Computed values

We ran DFT-r2SCAN on a random bcc W0.917Si0.083 alloy and found that its mean Bader charge of W is 0.03 e and its mean Bader charge of Si is -0.37 e.